DFT results

[DFT-PBEsol] aluminum tantalum oxide (AlTaO4) (F-43m): E_f = -2.9 eV per atom
[PET-OMat-S (machine-learned potential)] Ca-Ru-Ni compound Ca2RuNi2 (Immm): bulk modulus K = 76 GPa